[DFT-LDA] polar o-HfO2 co-doped on the cation sublattice with In (6.25%) and Nb (6.25%), zero stress, one Hf28In2Nb2O64 SQS supercell, coherent switching path through the t-phase (remark: not checked against measurements; the tetragonal structure is distorted): switching barrier Eb = 74.7 meV per formula unit, energy of the polarization-reversed state with respect to the starting state, for a fixed dopant arrangement = -1.2 meV per formula unit, spontaneous polarization Ps (half the switched charge along c) = 57.0 μC/cm2
[r²SCAN-D4//ωB97X-D3(BJ)] GaF3 + SiH3N(CH3)2 → Ga(N(CH3)2)F2 + SiH3F (ligand exchange, gas phase) (remark: not checked against measurements): heat of reaction ΔH at 298 K = -57.5 kJ/mol